We ran a mean-field microkinetic model on optB88-vdW//rev-vdW-DF2 (worse than guessing on published processes) on thermal ALD of Ru on Ru(0001) from Ru(cymene)(chd), then CH3CH2I, then H2 (doses: 10 Pa for 2 s then 100 Pa for 10 s then 100 Pa for 10 s, with 5 s purges, chd: 1,3-cyclohexadiene, cymene: p-cymene) (remark: this model missed its lab check; the model has no sink for the precursor's carbon, so any that stays limits growth; no growth of Ru; that may be false, as this functional puts deposition too far uphill) and found that its net growth per cycle (GPC) of Ru at 200 °C is 0.00 atoms/nm².
We ran a mean-field microkinetic model on RPBE//rev-vdW-DF2 (worse than guessing on published processes) on thermal ALD of RuSi on Ru/Si-terminated CsCl-type RuSi(110) from Ru(C6H6)(chd), then Si2H6 (doses: 10 Pa for 2 s then 100 Pa for 10 s, with 5 s purges, chd: 1,3-cyclohexadiene) (remark: this model missed its lab check; growth from the precursor alone may be false; the model has no sink for the precursor's carbon, so any that stays limits growth; no growth of RuSi; that may be false, as this functional puts deposition too far uphill) and found that its net growth per cycle (GPC) of Ru at 400 °C is 0.00 atoms/nm² and its net growth per cycle (GPC) of Si at 400 °C is 0.00 atoms/nm².